DFT results

Q: What does PBEsol give for triclinic Fe₄AsPO₁₁ [P1, no. 1] (remark: not the ground state)?
A: The magnetization M is 1.06 μB/atom.